| Crystal | System | Method | Remark | Result |
|---|---|---|---|---|
| α-cristobalite SiO2(101), θ(F) = 4.9 nm⁻² | etch step (*O)SiF3 + F2(g) → *OF + SiF4(g) (F2 breaking the last Si-O back bond; once the site has reacted with 2 HF), surface area of 1.63 nm² per cell | r2SCAN+rVV10 | not checked against measurements | initial-state adsorption energy E_ads (negative values indicate binding) -0.18 eV; ΔE_rxn (separated reactants → separated products) -1.02 eV |
| Si(100)-(2×1) surface with every surface dimer terminated by one F per atom | etch step (*Si)2(*SiF)Si• + C2F6(g) → (*Si)2(*SiF)SiF + CF3(CF2)(g) (the dangling bond taking F from C2F6), surface area of 1.18 nm² per cell | HSE06-D3(BJ)//r2SCAN+rVV10 with a CCSD(T) cluster correction | not checked against measurements | initial-state adsorption energy E_ads (negative values indicate binding) -0.20 eV; ΔE_rxn (separated reactants → separated products) -0.31 eV; reaction energy from the separated reactants to the adsorbed products, before desorption -0.50 eV; desorption energy of the gaseous reaction product 0.19 eV |
| (2×1) Si0.5Ge0.5(100) with one hydrogen atom chemisorbed on each atom of the surface dimers | etch step (*Ge)2(*GeH)SiF + HF(g) → (*Ge)(*GeH)SiF2 + *GeH (HF breaking the Si-Ge back bond), reacting Si: initial d(Si-F) = 1.61 Å, d(Si-Ge) = 2.38, 2.39, 2.45 Å, 2.39 Å bond broken, 1.22 nm² supercell | rev-vdW-DF2//r2SCAN+rVV10 | not checked against measurements; one random arrangement of the alloy | binding energy of the reactant to the surface (negative if bound) -0.34 eV; relative energy of the product (separated reactants = 0) -0.71 eV |